| Formula | Space group | Theory | E_surf [J/m2] |
|---|---|---|---|
| (0001) Bi6Se surface | R-3m, rhombohedral | r2SCAN+D4 | 0.19 |
| (110) FeRh surface | P4/nmm, tetragonal | DFT-r2SCAN | 2.23 |